DFT results

V_O near the a-SiO2/β-Ga2O3(-201) interface (d = 3.0 Å from interface 1 into a-SiO2, local coordination 2 × Si) was studied in TASK (remark: one site in one model; a metastable level in HSE06; not converged with the cell's size; the same calculation in HSE06 missed its lab check), where its (+2/+1) charge-state transition level above the valence-band edge of β-Ga2O3 equals 3.73 eV.